DFT results

Nb2CO2, sheet by r2SCAN -> mean density of states in a window of roughly ±0.2 eV centred on EF 0.189 states/eV per atom
Bi3Te2Se [P3m1, #156], (0001) plane strained biaxially by -2.4% by PBE+D3(BJ) -> computed smallest valence-to-conduction band gap at the same k-point 0.284 eV
ordered AgGa0.5Al0.5S2 [Fmm2, #42] by r2SCAN+rVV10 -> computed band-gap energy 1.56 eV
ordered Ge0.5Si2Sn0.5C2 [Imm2, #44], (001) plane strained biaxially by +3% by PBEsol -> average in-plane stress (tensile positive) 6.351 GPa
ε-Ag3Sn, (010) plane strained biaxially by +1.6% by PW91 -> mean density of states in a window of roughly ±0.2 eV centred on EF 0.285 states/eV per atom
Sb2Te3, two-dimensional (2D) nanosheet by TPSS -> electron affinity (EA) 4.27 eV
alpha-quartz SiO2 [P3121, #152] by BKS (force field) -> structural energy difference relative to the P41212 form -56.81 meV/atom
ordered Ga0.875Al0.125Sb [Pmm2, #25], (001) plane strained biaxially by -0.8% by HSE06@PBE -> computed band-gap energy 0.88 eV
CuSiN2 [Pna21, #33], at 2.5 gigapascals by PBE -> volume per atom 10.2 Å³/atom
VSe2, sheet by PBEsol -> avg. NN distance rNN 2.460 Å, out-of-plane distance between the outermost atoms 3.159 Å, unit-cell edge length a 3.266 Å, avg. NN distance at the V site (6 neighbors) 2.460 Å
Sr2ScNbO6 [P4/mmm, #123] by PBEsol -> formation energy -3.19 eV atom⁻¹
ordered SnS1.5Se0.5 [P3m1, #156], (0001) plane strained biaxially by -2.4% by HSE06@PBE -> computed smallest valence-to-conduction band gap at the same k-point 1.724 eV
TaMoIr3Co3 [Amm2, #38], +1.5% biaxial strain in (010), no Poisson relaxation by MACE-MPA-0 (machine-learned potential) -> E_strain 11.73 meV/atom, average in-plane stress (tensile positive) 8.880 GPa
RhNi5Cu2Al8 [Cmmm, #65] by PET-OMat-S (machine-learned potential) -> formation energy -0.59 eV atom⁻¹
KSbSe2 [P2/c] by HSE06@PBE -> computed smallest valence-to-conduction band gap at the same k-point 1.888 eV
C11b TaNi2, at 9 gigapascals by PBE -> dilatation ΔV/V -3.818 %